With HISS, we obtain for CH$_5$NSe$_2$ [Pc, monoclinic] (at p = 4 GPa) a calculated E$_g$ of 1.65 eV.
Calculations on Ag$_3$Co$_4$ [R$\bar{3}$m, rhombohedral] (under uniaxial strain of +1.5% in the [11$\bar{2}$0] direction) with BEEF-vdW yield a calculated E$_g$ of 0.00 eV.